First-principles data

[r2SCAN meta-GGA] MoNi₄P [Cmcm, no. 63] (remark: the magnetic order is undecided): magnetic moment = 0.24 μB/atom
[r2SCAN meta-GGA] Ti₄Cu₈Zn₃Al [Pm3̄m, no. 221]: magnetic moment = 0.00 μB/atom
[r2SCAN+rVV10] MgCd₂As₂ [P3̄m1, no. 164]: magnetic moment = 0.00 μB/atom
[r2SCAN meta-GGA] BaInAlSi [Amm2, no. 38]: magnetic moment = 0.00 μB/atom
[r2SCAN meta-GGA] Sc₄B [Cmcm, no. 63]: magnetic moment = 0.06 μB/atom
[r2SCAN meta-GGA] CuScO [P1̄, no. 2]: magnetic moment = 0.00 μB/atom
[r2SCAN+rVV10] MgZnNiPtS₄ [Pmm2, no. 25]: magnetic moment = 0.00 μB/atom
[r2SCAN meta-GGA] AgGa₂ZrO₆ [P2/c, no. 13]: magnetic moment = 0.00 μB/atom
[r2SCAN meta-GGA] CoH [Fm-3m]: magnetic moment = 0.00 μB/atom
[r2SCAN meta-GGA] w-boron nitride [P6₃mc, no. 186]: magnetic moment = 0.00 μB/atom
[r2SCAN+U] FeAl₂VO₆ [R3, no. 146]: magnetic moment = 0.30 μB/atom
[r2SCAN meta-GGA] Al₆B [Cmcm, no. 63]: magnetic moment = 0.00 μB/atom
[r2SCAN meta-GGA] SrYGaTe₄ [Pnma, no. 62]: magnetic moment = 0.00 μB/atom
[r2SCAN meta-GGA] GeReSi17N30H11 [P1]: magnetic moment = 0.00 μB/atom
[r2SCAN+U] Li₄FeRh₅O₁₁ [P6₃/mmc, no. 194] (remark: the magnetic order is undecided): magnetic moment = 0.00 μB/atom
[r2SCAN meta-GGA] Hf3Pd4Bi4 [P-43m]: magnetic moment = 0.00 μB/atom
[r2SCAN+rVV10] MoRuAs₂ [P2₁, no. 4]: magnetic moment = 0.00 μB/atom
[r2SCAN meta-GGA] post-aragonite strontium carbonate [Pmmn, no. 59]: magnetic moment = 0.00 μB/atom
[r2SCAN+rVV10] SrHfSe₃ (strontium hafnium selenide) [Cmcm, no. 63]: magnetic moment = 0.00 μB/atom
[r2SCAN+rVV10] MgNiFeSnSe4 [Pmmm]: magnetic moment = 0.04 μB/atom
[r2SCAN meta-GGA] K₃BiO₄ [P2/c, no. 13]: magnetic moment = 0.00 μB/atom
[r2SCAN+U] Cr₅O₁₂ [Pbcn, no. 60]: magnetic moment = 0.00 μB/atom
[r2SCAN meta-GGA] Mg₂PtSi [P6₃/mmc, no. 194]: magnetic moment = 0.00 μB/atom
[r2SCAN meta-GGA] In₄C₃PH₁₁F₁₂ [Cm, no. 8]: magnetic moment = 0.00 μB/atom
[r2SCAN+rVV10] YPSe3 [P21/c]: magnetic moment = 0.00 μB/atom
[r2SCAN meta-GGA] PdRu2O5 [Pmn21]: magnetic moment = 0.00 μB/atom
[r2SCAN meta-GGA] Co₅Ni [P6̄2m, no. 189]: magnetic moment = 1.58 μB/atom
[r2SCAN+rVV10] ZrSbAs [Cmcm, no. 63]: magnetic moment = 0.00 μB/atom
[r2SCAN meta-GGA] CaAs₂Se₄ [R3̄m, no. 166]: magnetic moment = 0.00 μB/atom
[r2SCAN meta-GGA] ordered Ga₀.₅Al₀.₅O [R3̄m, no. 166]: magnetic moment = 0.00 μB/atom
[r2SCAN+rVV10] CoMo₆Te₆ [C2/m, no. 12] (remark: the magnetic order is undecided): magnetic moment = 0.14 μB/atom
[r2SCAN meta-GGA] W3O5 [Cmcm] (remark: the magnetic order is undecided): magnetic moment = 0.00 μB/atom